According to transition-state theory on RPBE//r²SCAN+rVV10, the etch step (*Si)2SiF2 + HF(g) → (*Si)SiF3 + *SiH (HF breaking the Si-Si back bond; once the site has reacted with 1 F2) on F-terminated Si(100)-(2×1), one F per dimer atom (surface unit cell of 1.18 nm²) (remark: r2SCAN+rVV10 missed its lab check on barriers) has a log10(rate/s⁻¹) per free site, from the gas at 1 Torr and 25 °C of -20.9, a log10(rate/s⁻¹) per free site, from the gas at 1 Torr and 250 °C of -10.8 and a log10(rate/s⁻¹) per free site, from the gas at 1 Torr and 600 °C of -5.4.

According to transition-state theory on RPBE//r²SCAN+rVV10, the reaction O-H* + SiH2I2 → O-SiHI2* + H2 (first ligand exchange) on α-cristobalite SiO2(101) with 4.9 single silanols per nm² (1.63 nm² cell) (remark: r2SCAN+rVV10 missed its lab check on barriers) has a log10(r/s⁻¹) per free site from the gas at 1 Torr and 100 °C of -22.6, a log10(r/s⁻¹) per free site from the gas at 1 Torr and 200 °C of -17.8, a log10(r/s⁻¹) per free site from the gas at 1 Torr and 300 °C of -14.7 and a log10(r/s⁻¹) per free site from the gas at 1 Torr and 400 °C of -12.5.

According to transition-state theory on HSE06-D3(BJ)//r²SCAN+rVV10 with a CCSD(T) cluster correction, the reaction SiH3CH3(g) + H* → SiH2CH3* + H2(g) (exchange with a surface group; the two bonds swap partners) at a surface Ge atom next to Ge on H-covered Si(001)-2×1 (2.36 nm² cell) (remark: not checked against measurements) has a log10(r/s⁻¹) per free site from the gas at 1 Torr and 400 °C of -12.8, a log10(r/s⁻¹) per free site from the gas at 1 Torr and 600 °C of -9.0, a log10(r/s⁻¹) per free site from the gas at 1 Torr and 800 °C of -6.6, a log10(r/s⁻¹) per free site from the gas at 1 Torr and 1000 °C of -4.9, a base-10 logarithm of the forward reaction rate constant (s⁻¹) from the adsorbed complex at 400 °C of -4.7 and a base-10 logarithm of the forward reaction rate constant (s⁻¹) from the adsorbed complex at 600 °C of -0.6.

According to transition-state theory on HSE06-D3(BJ)//r²SCAN+rVV10 with a ωB97M-V cluster correction, the etch step (*Ge)3GeH + HBr(g) → (*Ge)2GeHBr + *GeH (HBr breaking the Ge-Ge back bond) on slab of Ge(111) whose top-layer atoms are each capped with one H (1.25 nm² supercell) (remark: r2SCAN+rVV10 missed its lab check on barriers) has a log10(r/s⁻¹) for barrier crossing per vacant site from the gas at 1 Torr and 25 °C of -24.3, a log10(r/s⁻¹) for barrier crossing per vacant site from the gas at 1 Torr and 250 °C of -12.5, a log10(r/s⁻¹) for barrier crossing per vacant site from the gas at 1 Torr and 600 °C of -6.1 and a log10 k (k in s⁻¹, reaction from the adsorbed state, 25 °C) of -17.1.

According to transition-state theory on ωB97M-V//r²SCAN+rVV10, the etch step CH3Cl(g) → CH3 (on 1 O) + Cl (on 1 W) (CH3Cl breaking its C-Cl bond) on WO₃(001) (monoclinic phase, bare surface) (surface unit cell of 1.08 nm²) (remark: not checked against measurements) has a log10(rate/s⁻¹) per free site, from the gas at 1 Torr and 25 °C of -21.3, a log10(rate/s⁻¹) per free site, from the gas at 1 Torr and 250 °C of -11.7, a log10(rate/s⁻¹) per free site, from the gas at 1 Torr and 600 °C of -6.4, a log10 of the surface reaction rate constant in s⁻¹ at 25 °C, from the adsorbed state of -21.0, a log10 of the surface reaction rate constant in s⁻¹ at 250 °C, from the adsorbed state of -6.8 and a log10 of the surface reaction rate constant in s⁻¹ at 600 °C, from the adsorbed state of 0.7.

At the transition-state theory on HSE06-D3(BJ)//r²SCAN+rVV10 level, the reaction SiCl2(g) + H* → SiHCl2* (insertion in a surface bond) at a surface Si atom on H-passivated 4H-SiC(112̄0) (surface cell area 1.07 nm²) (remark: not checked against measurements) shows a log10(rate/s⁻¹) per free site from the gas at 1 Torr, 1100 °C of 1.1, a log10(rate/s⁻¹) per free site from the gas at 1 Torr, 1350 °C of 1.2, a log10(rate/s⁻¹) per free site from the gas at 1 Torr, 1600 °C of 1.3, a log10 of the surface reaction rate constant in s⁻¹, starting from the adsorbed state, at 1100 °C of 9.2, a log10 of the surface reaction rate constant in s⁻¹, starting from the adsorbed state, at 1350 °C of 9.6 and a log10 of the surface reaction rate constant in s⁻¹, starting from the adsorbed state, at 1600 °C of 9.9.